First-principles data

ZnBeSeTe (R3m), uniaxial [1-100] strain of +4.5%; MACE-MPA-0 (machine-learned potential); energy relative to the unstrained cell: 12.65 meV/atom; uniaxial stress, positive in tension: 3.861 GPa
PbIn₂Br₂I₂ (C2/m); r2SCAN; volume: 39 Å³/atom
Mg₃NSb (Pm-3m), +1.6% equibiaxial strain in (001), other strain components zero; PBEsol; energy relative to the unstrained cell: 4.914 meV/atom; mean in-plane stress, positive in tension: 2.930 GPa
Al₅Ni₂Ru₃ (P4/mmm); PBEsol; lowest optical phonon at the zone centre (negative if imaginary): 87.28 cm⁻¹; resistivity from phonons at 300 K (in the basal plane): 10.92 μΩ cm; resistivity from phonons at 300 K (along c): 24.99 μΩ cm; electron-phonon coupling constant λ: 0.300; electrons' mean free path at 300 K: 8.481 nm
Ga₂AgAu₂La (P-3m1); r²SCAN+D3(BJ)+SOC; density of states within about 0.2 eV of the Fermi level: 0.462 states/eV per atom
TlInCl3 (R3), -0.75% biaxial strain in the (0001) plane; DD-r²SCANH; calculated band gap: 3.6 eV
PdZrBa₂O₆ (Fm-3m); r²SCAN+D3(BJ); static dielectric constant: 23
PbCu₂Se₂Te (Imm2); PBEsol; elastic Debye temperature: 162.6 K